Computed values

## Ca$_{2}$SbCl in R$\bar{3}$m
r2SCAN+rVV10 results
volume: 29.4 Å³/atom